We ran PBE on TaCuIrCo [Pmmm] and found that its crystal density is 15.18 g cm⁻³, its mean NN distance is 2.623 Å, its length of lattice vector a is 3.559 Å, its b is 3.853 Å, its c-axis length is 3.955 Å and its average Cu-site bond length (12 nearest neighbors) is 2.681 Å.
We ran r²SCAN on ScMgGe [P63/mmc] and found that its crystal density is 4.156 g cm⁻³, its mean NN distance is 2.777 Å, its length of lattice vector a is 4.558 Å, its c-axis length is 6.302 Å and its average Mg-site bond length (7 nearest neighbors) is 2.881 Å.
When ordered In₀.₅Ga₀.₅N [P4̄m2] is calculated with PBE, the crystal density is 6.388 g cm⁻³ and the mean NN distance is 2.040 Å.
We ran PBE on RbCs4F3Br2 [P4/mmm] and found that its crystal density is 4.484 g cm⁻³, its mean NN distance is 3.365 Å, its length of lattice vector a is 3.911 Å, its c-axis length is 20.18 Å and its average first-shell bond length around the F site is 3.495 Å.